Calculated properties

Within r²SCAN, tetragonal Cu$_{2}$MgAl$_{3}$PS$_{5}$ (P$\bar{4}$, No. 81) is found to have a ΔH$_{f}$ of -1.04 eV/atom.
hexagonal barium strontium rhodium antimonide Ba$_{3}$Sr$_{3}$RhSb$_{2}$ (P$\bar{6}$2m, No. 189) was studied in r²SCAN, where its density equals 4.95 g cm⁻³, its energy above the convex hull of competing phases equals 42 meV/atom, its atomization energy per atom equals 3.24 eV/atom and its DOS at the Fermi level equals 0.06 per eV per atom.
hexagonal magnesium beryllium nitride MgBe$_{2}$N$_{2}$ (P6$_{3}$/mmc, No. 194) was studied in G0W0 from r2SCAN, where its theoretical minimum direct band gap (G0W0+SOC) equals 5.45 eV and its theoretical G₀W₀+SOC gap difference E$_{g}$(direct) − E$_{g}$(fundamental) equals 1.04 eV.
Within r2SCAN+rVV10, trigonal lithium yttrium gallium oxide Li$_{3}$YGa$_{2}$O$_{6}$ (P$\bar{3}$1m, No. 162) is found to have a total magnetic moment per atom of 0.00 μB per atom.
LaPd3Ga8 (Pm-3m) was studied in r²SCAN, where its ΔH$_{f}$ equals -0.37 eV/atom.
Within r²SCAN, monoclinic Hf$_{6}$PtC$_{4}$Cl$_{3}$ (C2/m, No. 12) is found to have a B$_{0}$ of 84 GPa.
the (10$\bar{1}$7) rhombohedral potassium yttrium sulfide KYS$_{2}$ surface (R$\bar{3}$m, No. 166) was studied in r2SCAN+rVV10, where its surface energy per unit area equals 0.62 J/m².
BaSi4O9 (Ama2) was studied in HSE, where its total magnetic moment per atom equals 0.00 μB per atom.
Within r2SCAN+U, monoclinic copper iron zirconium fluoride CuFe$_{7}$Zr$_{8}$F$_{48}$ (C2/m, No. 12) (remark: the magnetic order is undecided) is found to have a site magnetic moment (max.) of 3.52 μB, a saturation magnetization of 0.03 T and a ferromagnetic stabilization energy relative to the lowest competing magnetic order of -1 meV per magnetic atom.
hexagonal gallium tantalum telluride GaTaTe$_{2}$ (P$\bar{6}$m2, No. 187) was studied in r²SCAN, where its density equals 7.42 g cm⁻³, its energy above the convex hull of competing phases equals 327 meV/atom, its atomization energy per atom equals 3.95 eV/atom and its DOS at the Fermi level equals 0.49 per eV per atom.
NaMo3Se3 (Pnma) was studied in r2SCAN+rVV10, where its total magnetic moment per atom equals 0.00 μB per atom.
Within HSE, cubic lithium copper phosphide Li$_{2}$CuP (F$\bar{4}$3m, No. 216) is found to have a theoretical minimum direct band gap of 2.30 eV and a density of 3.75 g cm⁻³.